Simulation summary

formula; symmetry; case; functional; computed energy gap [eV]; measured
Al3RhCu2; P4/mmm; -; rMS-RPBEl; 0.00; -
Cu2TaTi3; P4/mmm; -; HSEsol; 0.00; -
Ag2GaBO4; I-4; (100) surface, 7.3 Å film; HSE06; 2.36; -
In2AuNi2(100) surface; P4/mbm; film thickness 6.9 Å; PBEsol; 0.00; -
RhFe5(100) surface; C2/m; film thickness 4.3 Å; HSE06; 0.00; -
AlScGe(100) surface; P4/nmm; film thickness 3.9 Å; HSE06; 0.00; -
GaCd2AgSe4(010) surface; Cm; film thickness 8.4 Å; HSE06; 2.05; bulk GaCd2AgSe4 (phase not stated): band gap 1.7 eV (293 K, approximate value)
neptunyl difluoride; R-3m; 2D sheet, 1L nanosheet; HSE06+D3(BJ); 3.57; -